Calculated properties

Task: estimate the r2SCAN meta-GGA result for Ca3GeO (space group Pnma, #62) (600 K).
Answer: median free path (heat carriers) 1.5 nm, median speed (heat carriers) 2.2 km/s and median lifetime (heat carriers) 0.73 ps

Task: estimate the r2SCAN meta-GGA result for EuTiO3Cl (space group C2/m) (at 300 K).
Answer: frequency below which heat is carried in 100 nm grains (50%) 75 cm-1 and frequency below which heat is carried in 100 nm grains (90%) 291 cm-1